Calculated properties

Compound  Case  Theory  Remark  Result
interstitial O in amorphous Ga-Zn oxide (Ga:Zn = 1:5)  at a site where it rests at charge 0 as a peroxide ion, with O bonded to Zn at 1.99 Å, Zn at 2.02 Å, and O bonded to Zn at 2.05 Å, Zn at 2.12 Å  r2SCAN meta-GGA  a learned potential made the glass; not checked against measurements, and a related check on crystals missed; a single hole may be bound too weakly; one site in one model  correlation energy U 0.45 eV
O interstitial in amorphous In-Ga-Zn-O (In:Ga:Zn = 1:3:2)  at a site where it rests at charge 0 as a peroxide ion, with O bonded to Ga at 1.96 Å, Zn at 2.13 Å, and O bonded to Ga at 1.94 Å, Ga at 2.19 Å  HSE06 hybrid DFT  a learned potential made the glass; not checked against measurements, and a related check on crystals missed; a single hole may be bound too weakly; one site in one model  correlation energy U -1.06 eV
N on O's site in amorphous In-Ga-Zn oxide (In:Ga:Zn = 4:1:1)  at an O site originally bonded to In at 2.14 Å, In at 2.18 Å, In at 2.24 Å, In at 2.40 Å  HISS  a learned potential made the glass; not checked against measurements, and a related check on crystals missed; a single hole may be bound too weakly; one site in one model  correlation energy U 0.21 eV
an interstitial O2 molecule in amorphous InGaZnO4 (cooled at 270 K/ps)  at a site beside a void where it rests at charge 0 as a triplet O2 molecule, with O bonded to no metal, and O bonded to In at 2.52 Å  HSE06 hybrid DFT  a learned potential made the glass; not checked against measurements, and a related check on crystals missed; one site in one model  correlation energy U 0.52 eV
N occupying the oxygen site in amorphous 2:1:1 In-Ga-Zn oxide  at an O site originally bonded to Ga at 1.87 Å, In at 2.10 Å, In at 2.25 Å  DD-PBE0  a learned potential made the glass; not checked against measurements, and a related check on crystals missed; a single hole may be bound too weakly; one site in one model  correlation energy U -0.17 eV
+2 charge state of a peroxide created by self-trapping of holes in a-In-Ga-O (In-to-Ga ratio of 1 to 2)  on atoms within a few Å of an O site at the top of the valence band, originally bonded to Ga at 1.95 Å, In at 2.14 Å, In at 2.23 Å  HSE06 hybrid DFT  a learned potential made the glass; not checked against measurements, and a related check on crystals missed; a single hole may be bound too weakly; one site in one model  correlation energy U -0.48 eV
Si dangling bond (backed by three N) near the interface of SiO2 on Si3N4 (model 2)  2.3 Å into the amorphous Si3N4 from interface 1  HSE06 hybrid DFT  one site in one model; this method missed its lab check  U_eff (q = 0) 1.30 eV
interstitial O₂ in a-InGaZnO with In:Ga:Zn = 3:1:1  at a site beside a void where it rests at charge 0 as a triplet O2 molecule, with O bonded to no metal, and O bonded to In at 2.61 Å  DD-PBE0  a learned potential made the glass; not checked against measurements, and a related check on crystals missed; one site in one model  correlation energy U 0.53 eV
Si vacancy near the SiO₂/Si(001) interface (model 3)  4.8 Å into the Si from interface 2, at a site bonded to 4 Si  TASK  one site in one model; a nearby site is lower; a lower state of another sort isn't counted; the defect moves or rebonds away from this site; the carrier is trapped on other atoms nearby; not converged with the cell's size; the same calculation in HSE06 missed its lab check  U_eff (q = -1) 0.94 eV
V_O defect in the interface region of a-HfO₂ on a-InGaZnO₄  5.2 Å into the amorphous InGaZnO4 from interface 2, at a site bonded to 1 Ga + 2 In  HISS  one site in one model; includes a wider rearrangement of the stack; not converged with the cell's size; a lower structure may be missing; the same calculation in HSE06 missed its lab check  U_eff (q = +1) -1.93 eV
interstitial H near the interface of Si4O5N2 on Si(001)  0.5 Å into the Si from interface 2, bonded to 1 N at charge +1, bonded to 1 Si at charge -1  HISS  one site in one model; its depth differs with its charge; the same calculation in HSE06 missed its lab check  U_eff (q = 0) -0.72 eV
N on O's site in amorphous In-Ga-Zn oxide (In:Ga:Zn = 2:3:1)  at an O site originally bonded to Ga at 1.84 Å, Ga at 1.87 Å, In at 2.07 Å  HISS  a learned potential made the glass; not checked against measurements, and a related check on crystals missed; a single hole may be bound too weakly; one site in one model  correlation energy U 0.76 eV
interstitial oxygen in amorphous gallium zinc oxide (Ga:Zn = 5:1)  at a site where it rests at charge 0 as a peroxide ion, with O bonded to Ga at 1.88 Å, Zn at 2.33 Å, and O bonded to Ga at 1.96 Å, Zn at 2.05 Å  HISS  a learned potential made the glass; not checked against measurements, and a related check on crystals missed; a single hole may be bound too weakly; one site in one model  correlation energy U -0.81 eV
interstitial oxygen in amorphous indium zinc oxide (In:Zn = 1:1)  at a site where it rests at charge 0 as a peroxide ion, with O bonded to Zn at 2.08 Å, In at 2.18 Å, and O bonded to Zn at 1.96 Å, In at 2.19 Å, Zn at 2.36 Å  HISS  a learned potential made the glass; not checked against measurements, and a related check on crystals missed; a single hole may be bound too weakly; one site in one model  correlation energy U -1.41 eV
N occupying the oxygen site in amorphous 1:2:1 In-Ga-Zn oxide  at an O site originally bonded to Ga at 1.82 Å, Ga at 1.90 Å, In at 2.20 Å  HISS  a learned potential made the glass; not checked against measurements, and a related check on crystals missed; a single hole may be bound too weakly; one site in one model  correlation energy U 0.27 eV
N occupying the oxygen site in amorphous 5:1:6 In-Ga-Zn oxide  at an O site originally bonded to Ga at 1.82 Å, In at 2.15 Å, In at 2.16 Å  r2SCAN meta-GGA  a learned potential made the glass; not checked against measurements, and a related check on crystals missed; a single hole may be bound too weakly; one site in one model; may include the glass's own relaxation  correlation energy U 0.17 eV
an interstitial O2 molecule in amorphous In-Ga oxide (In:Ga = 2:1)  at a site beside a void where it rests at charge 0 as a triplet O2 molecule, with O bonded to In at 2.46 Å, and O bonded to no metal  HSE06 (relaxed in HSE06)  a learned potential made the glass; not checked against measurements, and a related check on crystals missed; one site in one model  correlation energy U 0.59 eV
extra O atom at an interstitial site near the amorphous HfO₂/amorphous InGaZn₄O₇ interface  7.1 Å into the amorphous InGaZn4O7 from interface 1, bonded to 1 In + 1 O + 1 Zn at charge 0, bonded to 1 Ga + 1 In + 1 Zn at charge -2  TASK  one site in one model; the defect moves or rebonds away from this site; not converged with the cell's size; the same calculation in HSE06 missed its lab check  U_eff (q = -1) -0.45 eV
N on O's site in amorphous In-Ga-Zn oxide (In:Ga:Zn = 2:1:3)  at an O site originally bonded to In at 2.10 Å, In at 2.10 Å, Zn at 2.17 Å, In at 2.26 Å  HSE06 hybrid DFT  a learned potential made the glass; not checked against measurements, and a related check on crystals missed; a single hole may be bound too weakly; one site in one model  correlation energy U 0.02 eV
N_O defect in a-In-Zn-O (In/Zn = 2/1)  at an O site originally bonded to Zn at 1.96 Å, Zn at 2.04 Å, In at 2.13 Å, In at 2.20 Å  r2SCAN meta-GGA  a learned potential made the glass; not checked against measurements, and a related check on crystals missed; a single hole may be bound too weakly; one site in one model  correlation energy U 0.41 eV
interstitial hydrogen near the interfaces of SiO₂ on the polar basal faces of 4H-SiC  7.0 Å into the 4H-SiC from interface 2, the C face, (000-1), of 4H-SiC against SiO2, bonded to 1 C + 1 Si at charge +1, bonded to 4 Si at charge -1  HSE06 hybrid DFT  one site in one model; this method missed its lab check  U_eff (q = 0) -1.39 eV
Si dangling bond back-bonded to two Si and one O near the HfO₂/Si(001) interface  0.5 Å into the Si from interface 1, the upper (001) face of Si against HfO2  HISS  one site in one model; the same calculation in HSE06 failed its lab check  U_eff (q = 0) 0.94 eV
interstitial oxygen in amorphous indium zinc oxide (In:Zn = 5:1)  at a site where it rests at charge 0 as a peroxide ion, with O bonded to Zn at 2.05 Å, In at 2.30 Å, In at 2.37 Å, and O bonded to In at 2.12 Å, In at 2.23 Å, In at 2.39 Å  HISS  a learned potential made the glass; not checked against measurements, and a related check on crystals missed; a single hole may be bound too weakly; one site in one model; includes a lasting rearrangement of the glass  correlation energy U 0.78 eV
V_O defect in the interface region of a-HfO₂ on a-In₂O₃  6.5 Å into the amorphous In2O3 from interface 1, at a site bonded to 4 In  TASK  one site in one model; a charge may be bound only by the small cell; a lower structure may be missing; the same calculation in HSE06 missed its lab check  U_eff (q = +1) -0.40 eV